Simulation summary

Calculations on a metal with a share of the trapped electrons at an O vacancy holding one H (charge -1; with two electrons trapped on metals) in a-InGaZnO4 (low density, 5.24 g/cc) with r²SCAN ΔSCF (remark: not checked against measurements; a learned potential made the glass; some sites may ionize in a larger cell; some sites include a lasting rearrangement of the glass; most sites are probably less stable than at charge +1) yield an intersite spread in the chemical shift of the In 3d photoelectron binding energy (1σ, restricted to the 23 sites where that atom is In) of 0.39 eV. With r²SCAN ΔSCF, we obtain for a metal with a share of the trapped electrons at an O vacancy holding one H (charge -1; with two electrons trapped on metals) in amorphous indium gallium zinc oxide with an atomic ratio of In:Ga:Zn = 1:1:4 (remark: not checked against measurements; a learned potential made the glass; most sites may ionize in a larger cell; some sites include a lasting rearrangement of the glass; most sites are probably less stable than at charge +1) an intersite spread in the chemical shift of the In 3d photoelectron binding energy (1σ, restricted to the 8 sites where that atom is In) of 0.30 eV and an intersite spread in the chemical shift of the Zn 2p photoelectron binding energy (1σ, restricted to the 10 sites where that atom is Zn) of 0.21 eV. Calculations on the nearest metal to an H on metal at an O vacancy holding one H (charge +1) in amorphous indium gallium zinc oxide with an atomic ratio of In:Ga:Zn = 2:1:1 with r²SCAN ΔSCF (remark: not checked against measurements; a learned potential made the glass; some sites include a lasting rearrangement of the glass) yield an intersite spread in the chemical shift of the In 3d photoelectron binding energy (1σ, restricted to the 7 sites where that atom is In) of 0.16 eV and an intersite spread in the chemical shift of the Zn 2p photoelectron binding energy (1σ, restricted to the 6 sites where that atom is Zn) of 0.24 eV. With LAK ΔSCF on r²SCAN geometries, we obtain for the nearest metal to an H on metal at interstitial H (charge -1) in amorphous indium gallium zinc oxide with an atomic ratio of In:Ga:Zn = 5:1:6 (remark: not checked against measurements; a learned potential made the glass; some sites include a lasting rearrangement of the glass; most sites probably have a lower form) an intersite spread in the chemical shift of the In 3d photoelectron binding energy (1σ, restricted to the 6 sites where that atom is In) of 0.26 eV and an intersite spread in the chemical shift of the Zn 2p photoelectron binding energy (1σ, restricted to the 9 sites where that atom is Zn) of 0.13 eV. Calculations on the nearest metal to an H on metal at an O vacancy holding one H (charge +1) in amorphous In-Ga oxide (In:Ga = 2:1) with LAK ΔSCF on r²SCAN geometries (remark: not checked against measurements; a learned potential made the glass; some sites include a lasting rearrangement of the glass) yield an intersite spread in the chemical shift of the In 3d photoelectron binding energy (1σ, restricted to the 4 sites where that atom is In) of 0.31 eV. Calculations on a metal with a share of the trapped electrons at an O vacancy holding one H (charge -1; with two electrons trapped on metals) in amorphous indium gallium zinc oxide with an atomic ratio of In:Ga:Zn = 3:1:2 with LAK ΔSCF on r²SCAN geometries (remark: not checked against measurements; a learned potential made the glass; most sites may ionize in a larger cell; some sites include a lasting rearrangement of the glass; most sites are probably less stable than at charge +1) yield an intersite spread in the chemical shift of the In 3d photoelectron binding energy (1σ, restricted to the 16 sites where that atom is In) of 0.33 eV. With HSE06 ΔSCF on r²SCAN geometries, we obtain for the metal atom (of those within 4 Å) whose 1s level changes most at interstitial H (charge +1) in a-In-Zn-O (cation ratio In:Zn = 1:1) (remark: not checked against measurements; a learned potential made the glass; most sites include a lasting rearrangement of the glass) an intersite spread in the chemical shift of the In 3d photoelectron binding energy (1σ, restricted to the 8 sites where that atom is In) of 0.13 eV.